DFT results

C₁₆H₃₀Al₂N₂O₂ [P-1] by r2SCAN+rVV10 shifted to the HSE06 gap => refractive index (589 nm, 49° from c) 1.58, index of refraction at 589 nm for light polarized almost perpendicular to the ac-plane 1.71, n (λ = 589 nm, E at 39° to a) 1.88
NiO₃Rb₃ [Cmcm] by r2SCAN+U shifted to the HSE06 gap => refractive index n along [100] at λ = 589 nm 2.03, refractive index along the b axis at 589 nm 1.89, c-axis refractive index at 589 nm 1.63
Cu2HfTeSeS [C2/m] by r2SCAN shifted to the HSE06 gap => refractive index along the b axis at 589 nm 3.25, 589 nm index of refraction with vibration direction approximately normal to (100) 3.30, refractive index (589 nm, 3° from c) 3.70
KLiPO3F·H2O [P21/c] by r2SCAN shifted to the HSE06 gap => refractive index along the b axis at 589 nm 1.48, n (λ = 589 nm, E at 6° to a) 1.48, refractive index at 589 nm approximately along c* 1.50
B₅CoLaO₁₀ [P2₁/c] by r2SCAN+U shifted to the HSE06 gap => n (λ = 589 nm, E at 12° to a) 1.76, refractive index along the b axis at 589 nm 1.78, refractive index (589 nm, 53° from c) 1.80
CeCs₂O₄Sr [P2/m] by r2SCAN shifted to the HSE06 gap => refractive index (589 nm, 42° from c) 1.88, refractive index along the b axis at 589 nm 1.95, n (λ = 589 nm, E at 24° to a) 2.00
Br₆Tl₂Zr [R-3] by r2SCAN+rVV10 shifted to the HSE06 gap => n⊥c (λ = 589 nm) 2.27, c-axis refractive index at 589 nm 2.23
C₅H₁₀N₁₀O₂ [P-1] by r2SCAN+rVV10 shifted to the HSE06 gap => n (λ = 589 nm, E at 23° to a) 1.51, real part of the refractive index at 589 nm with the electric field 27° off the b axis 1.78, refractive index (589 nm, 12° from c) 1.91
AcLiN₄Zr₂ [Cmcm] by r2SCAN shifted to the HSE06 gap => refractive index n along [100] at λ = 589 nm 3.62, refractive index along the b axis at 589 nm 3.14, c-axis refractive index at 589 nm 3.02
As₂OSSr₅ [P4/mmm] by r2SCAN+rVV10 shifted to the HSE06 gap => n⊥c (λ = 589 nm) 2.80, c-axis refractive index at 589 nm 2.74
C₂H₇CeO₈S [P-1] by r2SCAN+rVV10 shifted to the HSE06 gap => refractive index (589 nm, 34° from c) 1.54, n (λ = 589 nm, E at 57° to a) 1.60, real part of the refractive index at 589 nm with the electric field 31° off the b axis 1.60
As₃Hf₂KO₁₂ [R-3c] by r2SCAN shifted to the HSE06 gap => n⊥c (λ = 589 nm) 1.69, c-axis refractive index at 589 nm 1.71
LaNp₂Rb₃Te₆ [C2/m] by r2SCAN+rVV10 shifted to the HSE06 gap => refractive index (589 nm, 9° from c) 2.49, 589 nm index of refraction with vibration direction approximately normal to (100) 2.94, refractive index along the b axis at 589 nm 3.32
Ba₃CrO₉Sn₂ [C2/m] by r2SCAN+U shifted to the HSE06 gap => n (λ = 589 nm, E at 34° to a) 2.10, refractive index (589 nm, 34° from c) 2.25, refractive index along the b axis at 589 nm 2.28
Ca₅Sb₄Sr [C2/m] by r2SCAN+rVV10 shifted to the HSE06 gap => refractive index (589 nm, 20° from c) 3.28, n (λ = 589 nm, E at 15° to a) 3.63, refractive index along the b axis at 589 nm 3.69
CeCs₃Er₃Se₈ [R-3m] by r2SCAN+rVV10 shifted to the HSE06 gap => n⊥c (λ = 589 nm) 2.64, c-axis refractive index at 589 nm 2.29